Computed values

interface between B0.9Ti0.1O1.55 and InGaAs2 by dielectric-dependent PBE0 (remark: a learned potential made the glass; this method failed its lab check) => calculated band gap of the dielectric 8.672 eV
ScGa2 on 4H-SiC(000-1) by r2SCAN with HSE06 band edges (remark: this method failed its lab check) => n-type Schottky barrier height 1.36 eV, p-type Schottky barrier height 1.78 eV
Pd (111)/TiAl (101) by r2SCAN+rVV10 => work per unit area to separate the interface into two free surfaces 5.44 J/m2, minimum interfacial distance 2.56 angstrom, work function difference (Pd minus TiAl) 0.86 eV
Al0.9375In0.0625P–Ga0.25Al0.75P heterointerface, coherently strained to (001)-oriented GaP by HSE06 with spin–orbit coupling => CBO (Ga0.25Al0.75P relative to Al0.9375In0.0625P) 0.139 eV, VBO (Al0.9375In0.0625P relative to Ga0.25Al0.75P) -0.082 eV, calculated band gap of Al0.9375In0.0625P 2.150 eV, calculated band gap of Ga0.25Al0.75P 2.206 eV
Ga/InAlP2 (110) contact by r2SCAN with HSE06 band edges (remark: this method failed a lab check: a barrier's change between two contacts on one III–V crystal; this method failed a lab check: a barrier's change between two nitrides or other such compounds on Si or Ge) => n-type Schottky barrier height 1.21 eV, p-type Schottky barrier height 1.02 eV
P6/mmm HfB2(10-11) on I41/amd TbAsO4(110) by r2SCAN+rVV10 (remark: this method failed a lab check: work of separation) => work per unit area to separate the interface into two free surfaces 2.08 J/m2
2D heterostructure ZrSeS/WS2 by r2SCAN+rVV10 => adhesion energy 15.65 meV/Å², interlayer distance 3.355 angstrom, interfacial dipole 0.069 eV
TeO2 (101)/cubic GeTe (100) by r2SCAN+rVV10 => work per unit area to separate the interface into two free surfaces 0.42 J/m2, minimum interfacial distance 1.93 angstrom, interfacial dipole -0.52 eV
InP (110)/RbSmS2 (10-14) by r2SCAN+rVV10 => work per unit area to separate the interface into two free surfaces 0.59 J/m2, minimum interfacial distance 2.59 angstrom, interfacial dipole 1.51 eV
interface between Ta2O5 and Ge7Sn by r2SCAN with hybrid band edges (remark: a learned potential made the glass; this method failed its lab check) => conduction band offset (Ta2O5 relative to Ge7Sn) 1.907 eV, valence band offset (hole barrier) 3.753 eV
Pd (100)/Li3TaO4 (001) by r2SCAN+rVV10 => minimum interfacial distance 2.21 angstrom, interfacial dipole 1.01 eV
β-Al0.25In0.25Ga1.5O3–β-Al1.5In0.25Ga0.25O3 heterointerface, coherently strained to (010)-oriented β-Al1.5In0.25Ga0.25O3 by a dielectric-dependent hybrid with spin–orbit coupling => CBO (β-Al1.5In0.25Ga0.25O3 relative to β-Al0.25In0.25Ga1.5O3) 1.018 eV, calculated band gap of β-Al0.25In0.25Ga1.5O3 5.077 eV, calculated band gap of β-Al1.5In0.25Ga0.25O3 6.358 eV
Al2O3 (100) (β-gallia structure) with a TiAl (101) overlayer by r2SCAN+rVV10 with HSE06 band edges => n-type Schottky barrier height 2.36 eV
Cl interstitial at the abrupt Si(001)/SiO2 interface, impurity sheet density 1.69×10¹⁴ cm⁻² by HSE06 (remark: another sort of site lies lower; a nearly equal site gives another shift; this method puts another site lower; an idealized interface; this method failed its lab check) => E_seg (from bulk Si) -1.32 eV
NdZn (110)/Sb2Te (0001) by r2SCAN+rVV10 => work per unit area to separate the interface into two free surfaces 1.75 J/m2, minimum interfacial distance 2.60 angstrom, work function difference (NdZn minus Sb2Te) -1.06 eV
Si/Ge on Si0.75Ge0.25(001) by HSE06 with spin–orbit coupling => CBO (Ge relative to Si) 0.548 eV, VBO (Si relative to Ge) -0.926 eV, calculated band gap of Si 0.961 eV, calculated band gap of Ge 0.583 eV; vs experiment: the interface of Si with Ge: conduction band offset 0.23 eV (in size, 298 K, n-Ge on p-Si heterojunction, capacitance-voltage), valence band offset 0.228 eV (in size, 298 K, n-Ge on p-Si heterojunction, capacitance-voltage)